Computed values

Zr6AgIn5 in Cmmm by r²SCAN => average QTAIM charge of Zr 0.91 e, average QTAIM charge of Ag -1.06 e, average QTAIM charge of In -0.88 e
YMg4Co in Pmma by r²SCAN => average QTAIM charge of Y 1.26 e, average QTAIM charge of Mg 0.80 e, average QTAIM charge of Co -4.32 e
MgMnF6 in P-31c by r²SCAN+U => average QTAIM charge of Mg 1.81 e, average QTAIM charge of Mn 2.31 e, average QTAIM charge of F -0.69 e
MgZn6Ga8 in R-3 by r²SCAN => average QTAIM charge of Mg 1.55 e, average QTAIM charge of Zn -0.17 e, average QTAIM charge of Ga -0.06 e
YSc12In3 in P4/mmm by r²SCAN => average QTAIM charge of Sc 0.62 e, average QTAIM charge of In -2.41 e
CaLaAl3O7 in Cmm2 by r²SCAN => average QTAIM charge of Ca 1.65 e, average QTAIM charge of La 2.23 e, average QTAIM charge of Al 2.55 e, average QTAIM charge of O -1.65 e
C10H8Au2Br6N2 in C2/c by r²SCAN+rVV10 => average QTAIM charge of N -1.26 e, average QTAIM charge of H 0.11 e, average QTAIM charge of Au 0.62 e, average QTAIM charge of C 0.22 e, average QTAIM charge of Br -0.30 e
Ba2Sn7 in R-3m by r²SCAN => average QTAIM charge of Ba 1.24 e, average QTAIM charge of Sn -0.35 e
Cs2TlNi2F7 in I4/mmm by r²SCAN+U => average QTAIM charge of Cs 0.90 e, average QTAIM charge of Tl 0.89 e, average QTAIM charge of Ni 1.49 e, average QTAIM charge of F -0.81 e
MgCd2Br6 in C2/m by r²SCAN+rVV10 => average QTAIM charge of Mg 1.71 e, average QTAIM charge of Cd 1.08 e, average QTAIM charge of Br -0.65 e
Mn2Fe2Ni2GaAl in P-4m2 by r²SCAN => average QTAIM charge of Mn 0.46 e, average QTAIM charge of Fe -0.46 e, average QTAIM charge of Ni -0.86 e, average QTAIM charge of Ga 0.05 e, average QTAIM charge of Al 1.68 e
RbBaUBr6 in P-31c by r²SCAN+U => average QTAIM charge of Rb 0.88 e, average QTAIM charge of Ba 1.58 e, average QTAIM charge of U 2.03 e, average QTAIM charge of Br -0.75 e
KCa4(BO3)3 in Ama2 by r²SCAN => average QTAIM charge of K 0.83 e, average QTAIM charge of Ca 1.62 e, average QTAIM charge of B 2.39 e, average QTAIM charge of O -1.61 e
HfTa5Mo4 in P4/mmm by r²SCAN => average QTAIM charge of Hf 0.77 e, average QTAIM charge of Ta 0.32 e, average QTAIM charge of Mo -0.59 e
Sb2TeCl in R-3m by r²SCAN+rVV10 => average QTAIM charge of Sb 0.51 e, average QTAIM charge of Te -0.39 e, average QTAIM charge of Cl -0.63 e
LaAu2(SO4)4 in C2/m by r²SCAN => average QTAIM charge of La 2.43 e, average QTAIM charge of Au 1.18 e, average QTAIM charge of S 4.07 e, average QTAIM charge of O -1.32 e
Bi3Te2Se2 in C2/m by r²SCAN+rVV10 => average QTAIM charge of Bi 0.84 e, average QTAIM charge of Te -0.47 e, average QTAIM charge of Se -0.79 e
Tl2PtS2 in Pbam by r²SCAN => average QTAIM charge of Tl 0.58 e, average QTAIM charge of Pt 0.15 e, average QTAIM charge of S -0.66 e
C14H16CuN8O10 in P-1 by r²SCAN+rVV10 => average QTAIM charge of Cu 1.22 e, average QTAIM charge of C 0.79 e, average QTAIM charge of O -1.24 e, average QTAIM charge of N -0.83 e, average QTAIM charge of H 0.42 e
Y4PtZn in F-43m by r²SCAN => average QTAIM charge of Y 1.18 e, average QTAIM charge of Pt -2.78 e, average QTAIM charge of Zn -1.60 e
Y6RhBi2 in P-62m by r²SCAN+rVV10 => average QTAIM charge of Y 1.27 e, average QTAIM charge of Rh -3.35 e, average QTAIM charge of Bi -2.13 e
SrCaPd2Ga4 in Amm2 by r²SCAN => average QTAIM charge of Sr 1.35 e, average QTAIM charge of Ca 1.40 e, average QTAIM charge of Pd -1.11 e, average QTAIM charge of Ga -0.13 e
Cu4Au3Ge in P4/mmm by r²SCAN => average QTAIM charge of Cu 0.29 e, average QTAIM charge of Au -0.42 e, average QTAIM charge of Ge 0.11 e
FrBi2Cl7 in Cmmm by r²SCAN+rVV10 => average QTAIM charge of Fr 0.91 e, average QTAIM charge of Bi 1.80 e, average QTAIM charge of Cl -0.64 e
C26H18Br2Cl2CuN4O6S2 in P-1 by r²SCAN+rVV10 => average QTAIM charge of Br -0.06 e, average QTAIM charge of Cl -0.25 e
Li3ZnNb4O12 in P1 by r²SCAN => average QTAIM charge of Li 0.91 e, average QTAIM charge of Zn 1.36 e, average QTAIM charge of Nb 2.80 e, average QTAIM charge of O -1.28 e
Ti4InAl in C2/m by r²SCAN => average QTAIM charge of Ti 0.53 e, average QTAIM charge of In -1.15 e, average QTAIM charge of Al -0.96 e
Sr3MgAl in Cmcm by r²SCAN => average QTAIM charge of Sr 1.08 e, average QTAIM charge of Mg -1.11 e, average QTAIM charge of Al -2.13 e
Ni9Pt2Sb in P4/mmm by r²SCAN => average QTAIM charge of Ni 0.12 e, average QTAIM charge of Pt -0.69 e, average QTAIM charge of Sb 0.30 e
Y4NiZn3 in P4/mmm by r²SCAN => average QTAIM charge of Y 1.48 e, average QTAIM charge of Ni -1.67 e, average QTAIM charge of Zn -1.41 e
CsCuC2 in P42/mmc by r²SCAN => average QTAIM charge of Cs 0.83 e, average QTAIM charge of Cu 0.40 e, average QTAIM charge of C -0.61 e
Y3NbO7 in C2221 by r²SCAN => average QTAIM charge of Y 2.25 e, average QTAIM charge of Nb 2.90 e, average QTAIM charge of O -1.38 e